{"compound": "rhombohedral Al1 As2 Ga2 Sb5", "space_group": "No. 160", "method": "DFT (r2SCAN)", "E_form [eV atom⁻¹]": 0.01}